HSE06 (relaxed in HSE06) predicts that an O vacancy in amorphous In-Ga-Zn oxide (In:Ga:Zn = 2:1:1) (171-atom sample no. 1) (remark: a learned potential made the glass; not checked against measurements; the RPA puts such levels lower in energy; corrected for the glass's own relaxation) has an E_c − E(+2/0), lowest-energy site for each charge state of -0.17 eV.

HSE06 gives the +2 charge state of a peroxide created by self-trapping of holes in a-In-Ga-O (In-to-Ga ratio of 2 to 1) (residing within a few Å of an O atom with states at the top of the valence band, original first shell: 1 Ga at 1.82 Å, 2 In at 2.11 and 2.25 Å) (remark: a learned potential made the glass; not checked against measurements, and a related check on crystals missed; one site in one model) an E_c − ε(2+/0) of 1.44 eV and an ε(2+/0) − E_v of 1.12 eV.

HSE06 gives molecular O2 at an interstitial site in a-In-Ga-O (In:Ga atomic ratio 1:5) (site by a void, relaxed structure for q = 0: triplet O2, zero metal coordination on each O) (remark: a learned potential made the glass; not checked against measurements, and a related check on crystals missed; one site in one model) an E_c − ε(0/-) of 1.07 eV.

HISS predicts that interstitial H in amorphous InGaZnO4 (168-atom sample no. 5) (remark: a learned potential made the glass; not checked against measurements) has a depth of the (+1/-1) level below the conduction band edge with each charge state at its most stable site and only the hydride counted at -1 of -0.32 eV and an E_c − E(+1/-1), lowest-energy site for each charge state of 0.13 eV.

DD-PBE0 gives molecular O2 at an interstitial site in a-In-Ga-O (In:Ga atomic ratio 3:1) (site by a void, relaxed structure for q = 0: triplet O2, zero metal coordination on each O) (remark: a learned potential made the glass; not checked against measurements, and a related check on crystals missed; one site in one model) an E_c − ε(0/2-) of 0.60 eV, an E_c − ε(0/-) of 0.47 eV and an E_c − ε(-/2-) of 0.73 eV.

HSE06 (relaxed in HSE06) predicts that amorphous Ga2O3 with one O atom replaced by F (at an O site with original Ga–O bond lengths of 1.84, 1.84 and 1.91 Å) (remark: a learned potential made the glass; not checked against measurements; one site in one model; may include the glass's own relaxation; the ion has left its site, so it's more like an interstitial near a neutral vacancy) has an E_c − ε(+/-) of 0.44 eV.

HISS gives N_O in amorphous In-Ga-Zn-O (In:Ga:Zn = 5:1:6) (at an O site with original Zn–O bonds of 2.02 and 2.03 Å and In–O bonds of 2.17 and 2.19 Å) (remark: a learned potential made the glass; not checked against measurements, and a related check on crystals missed; a single hole may be bound too weakly; one site in one model) an E_c − ε(+/0) of 0.82 eV, an E_c − ε(0/-) of 0.71 eV, an ε(+/0) − E_v of 2.19 eV and an ε(0/-) − E_v of 2.31 eV.

HISS gives O interstitial in amorphous In-Ga-Zn-O (In:Ga:Zn = 1:1:4) (mean value over the sites) (remark: a learned potential made the glass; not checked against measurements, and a related check on crystals missed) an E_c − ε(0/2-) of 1.44 eV and an ε(0/2-) − E_v of 1.83 eV.